Calculated properties

| formula | space group | system | functional | plasma energy of the free electrons [eV] |
|---|---|---|---|---|
| Pt<sub>2</sub>Te<sub>3</sub> | R-3m, rhombohedral | wavelength: 633, thickness: 10 | r2SCAN, from the optical spectrum | 3.69 |
| CsZr<sub>2</sub>Se<sub>6</sub> | Immm, orthorhombic | wavelength: 633, thickness: 10 | r2SCAN, from the optical spectrum | 4.20 |
| Sc<sub>3</sub>CoC<sub>4</sub>H | Immm, orthorhombic | wavelength: 633, thickness: 10 | r2SCAN, from the optical spectrum | 2.60 |